First-principles data

Crystal & Case & Theory & Remark & ⁶⁷Zn NQCC (C_Q) [MHz] & Quadrupolar asymmetry \\
\hline
amorphous Ga-Zn oxide (Ga:Zn = 2:1) & Zn atom (bonded to 4 O; 3.70 Å from the defect) at interstitial H (charge +1; as a hydroxyl; nearest metals Zn at 2.4 Å, Ga at 2.4 Å, Ga at 2.6 Å, Zn at 2.6 Å and Ga at 2.8 Å) & DFT (r2SCAN) & such values missed their lab check; a learned potential made the glass; includes a lasting rearrangement of the glass; the sign means little, as η is near 1 & 22.5 & 0.92 \\